r2SCAN+rVV10 predicts that a surface Co atom (bonded to 9 Co, and to F of the adsorbate; level with the adsorbate-free surface's top heavy atom; one of 6 alike) beside reacted SF4 (split into F2S (on Co) and 2 × F (on Co)) on bare Co(0001) (coverage 1.19 per nm²) (remark: other products may be lower) has a shortest Co-Co bond distance of 2.41 angstrom, a largest bond length d(Co–Co) of 2.55 angstrom and a cobalt–fluorine bond distance to the adsorbate of 2.03 angstrom.